HSE06 run on rhombohedral In3Sc3Se8Zr (space group R-3m, rhombohedral), antisite scandium on the zirconium sublattice finished: acceptor level (0/-) above E_v = 0.00 eV, acceptor level (0/-) below E_c = 0.29 eV
r²SCAN run on monoclinic K4Na2O15Si6 (space group C2/c, monoclinic), hole self-trapping finished: polaron binding energy = 1.21 eV, height of the level above the top of the valence band = 2.73 eV, lattice distortion energy = 1.52 eV, hopping activation energy E_a = 0.50 eV
r²SCAN with HSE06 band edges run on orthorhombic BaF2 (space group Pnma, orthorhombic), sulfur dopant on a fluorine site, 4c site (0.47, 0.25, 0.83) (remark: further charges may be stable) finished: number of unpaired spins in charge state +3 = 0.00, number of unpaired spins in charge state +2 = 1, number of unpaired spins in charge state +1 = 0.00, number of unpaired spins in charge state 0 = 1, number of unpaired spins in charge state -1 = 0.00
DD-RSH-CAM run on orthorhombic BaO3Ti (space group Amm2, orthorhombic), niobium dopant on a titanium site (remark: further charges may be stable; By its imaginary polar vibration the perfect crystal would distort at 0 K, and these numbers are for the undistorted form) finished: E_ZPL (hole capture, initial charge 0) = 3.50 eV, Franck–Condon shift for hole capture at charge 0 = 1.17 eV, average phonon energy for hole capture in charge state 0 = 79 meV, lower-bound estimate of the Huang–Rhys parameter S for hole trapping in charge state 0 = 14.7, classical barrier for nonradiative hole capture in charge state 0 = 1.16 eV, E_em (radiative h⁺ capture, initial charge 0) = 2.33 eV